| Formula | System | Functional | Remark | Result |
|---|---|---|---|---|
| amorphous In-Zn oxide (In:Zn = 5:1) | In atom (bonded to 4 O and 1 H; to 5 O without the defect; 2.27 Å from the defect) at an O vacancy holding one H (charge +1; as H on metal; the missing O was bonded to 2 In and 2 Zn; nearest metals Zn at 1.9 Å, In at 2.2 Å, In at 2.3 Å, Zn at 2.7 Å and In at 3.8 Å) | DFT (r2SCAN) | such values missed their lab check, which had only other elements; a learned potential made the glass | ¹¹⁵In quadrupole coupling C_Q (eQV_zz/h) 147 MHz; EFG asymmetry parameter η 0.76 |
| amorphous InGaZnO4 | O atom (bonded to 2 In and 1 Ga; 3.26 Å from the defect) at an O vacancy holding one H (charge -1; as H on metal; the missing O was bonded to 1 In, 1 Ga and 1 Zn; nearest metals Ga at 1.7 Å, Zn at 1.7 Å, In at 2.4 Å, Ga at 2.6 Å and In at 2.9 Å) | DFT (r2SCAN) | not checked against measurements; a learned potential made the glass; it may ionize in a larger cell; metals trap two of the electrons, and in HSE06 such forms are almost never as stable as charge +1; without the cell's charged background, about 0.2 eV higher per unit of positive charge; with the core hole its sign may differ | O 1s binding energy shift without final-state effects, relative to the O average in the defect-free film 0.01 eV; initial-state O 1s core-level binding energy shift relative to the same atom in the defect-free structure 0.08 eV |